triclinic La3VSi6O18 (P1) by DFT-r2SCAN => energy of formation -3.18 eV/atom